We ran r2SCAN+rVV10 on La3GeS6 (space group Cmc21, #36) and found that its net moment is 0.00 μB/atom.
We ran PBEsol + spin-orbit coupling on thorium palladium silicide (ThPd2Si2) (space group I4/mmm, #139) and found that its phonon energy below which half of the resistivity at 77 K lies is 12 meV.
When Cd8Te7Se (space group F-43m, #216) is calculated with r2SCAN and r2SCAN+rVV10, the electronic permittivity is 7.42, the ionic permittivity is 3.06, the refractive index is 2.72, the birefringence is 0.000, the reflectance below the gap is 0.214 and the electronic polarisability is 88.0 Å³ per formula unit.
We ran DFT (r2SCAN) on calcium lutetium oxide (Ca3Lu4O9) (space group R3, #146) (remark: signs depend on the cell's orientation) and found that its electrons' part of the Pockels coefficient (r11) is 0.57 pm/V, its electrons' part of the Pockels coefficient (r33) is -0.04 pm/V, its electrons' part of the Pockels coefficient (r51) is -0.01 pm/V, its electrons' part of the Pockels coefficient (r22) is 0.07 pm/V, its electrons' part of the Pockels coefficient (r13) is -0.01 pm/V and its electrons' part of the Pockels coefficient (r41) is 0.00 pm/V.